DFT results

Formula, Space group, System, Functional, Remark, Result
"aqueous conversion of [Ce(NO2)(H2O)7]²⁺ (distorted capped square antiprismatic, doublet, ligand bound by 2 O) to [Ce(NO2)(H2O)8]²⁺ (tricapped trigonal prismatic, doublet, ligand bound by 1 N)", -, "balanced by liquid water; ligand, in any protonation state: nitrite", PBE0-D3(BJ)/SMD//B3LYP-D4 with no outer waters, not checked against measurements, ΔG° at 25 °C 20.3 kJ/mol
ordered Hf₀.₅Zr₀.₅O₂, P-1, "Cd_Zr, alloy with ordered site occupancies, growth conditions best suited to forming the defect, μ_Cd − μ_Cd(elemental) = -1.42 eV, μ_Zr − μ_Zr(elemental) = -9.04 eV", r2SCAN with HSE06 band edges, not checked against measurements, "defect formation energy ΔH_D,q (q = -2, E_F = E_V) 5.92 eV; midgap formation energy 0.54 eV"
α-quartz SiO₂(10-10) with 7.6 vicinal silanols per 100 Å², -, "etch step (*O)3SiF + Cl2(g) → (*O)2SiClF + *OCl (Cl2 breaking the Si-O back bond), 1.31 nm² surface cell", transition-state theory on RPBE//r2SCAN+rVV10, r2SCAN+rVV10 missed its lab check on barriers; a lower path may exist; the reference surface relaxed to a lower form, log10(r/s⁻¹) for barrier crossing per vacant site from the gas at 1 Torr and 25 °C -70.2; log10(r/s⁻¹) for barrier crossing per vacant site from the gas at 1 Torr and 250 °C -39.0; log10(r/s⁻¹) for barrier crossing per vacant site from the gas at 1 Torr and 600 °C -22.2
"aqueous Si(OH)₃-OSiH₃ + H₃PO₄ reaction (Si–O cleavage, SiO₂ cluster model)", -, "microsolvated by 4 extra waters, 1 mol/L etchant, associative route", LC-ωPBE-D3(BJ)/SMD//B3LYP-D4, "this method missed its lab check; in ωB97M-V/SMD it lies below a neighboring minimum, so is no barrier from that side", Gibbs free energy of the first transition state (Si-O bond formation and H transfer) relative to the separated reactants at 25 °C 55.8 kJ/mol
Na/W(100) (single adatom), -, -, transition-state theory on PBEsol with r2SCAN+rVV10's prefactor, "the same calculation in r2SCAN+rVV10 missed its lab check on barriers; only a scale, as the barrier is under 3 kT", single-path hopping rate in the most favourable direction at 400 °C 1.6e+11 s⁻¹
gaseous V(NtBu)H3, -, name: (tert-butylimido)trihydridovanadium, ωB97X-D3(BJ), -, Hirshfeld charge on V 0.41 e; net charge on the tert-butylimido ligand from Hirshfeld population analysis -0.04 e; q_Hirshfeld of each terminal H on the central V -0.12 e
SiF₄ adsorbed on fluorinated bixbyite In₂O₃(111) with 3.4 bridging F per nm², -, molecularly adsorbed at 0.56 per nm², rev-vdW-DF2//r2SCAN+rVV10, not checked against measurements; a bond of the surface opens, "adsorption energy, defined as E(adsorbate/surface) − E(surface) − E(free adsorbate) -0.57 eV"
structurally distorted (100)-oriented cubic TaN with a bare surface, -, "N atom (in C12H30N4W; bonded to 2 C and W) of reacted W(NtBu)2(NMe2)2 (split into C10H24N3W (on N and Ta) and C2H6N (on Ta)), surface coverage 0.65 nm⁻²", r2SCAN on r2SCAN+rVV10 geometries, "the thin slab distorts; the surface is metastable, as it has a lower form; other products may be lower; the hole is probably overscreened in this small cell", Bader charge of N with the core hole (hole charge included) -1.18 e; increase in the adsorbate's Bader electron population with the core hole (an overestimate of the charge transfer) 0.72